| Formula | Symmetry | Method | Electron effective mass [m_e] |
|---|---|---|---|
| LaMo2F11 | Ibam, No. 72 | r²SCAN+U | 3.30 |
| TlLa(CO3)2 | C2/c, No. 15 | r2SCAN meta-GGA | 3.90 |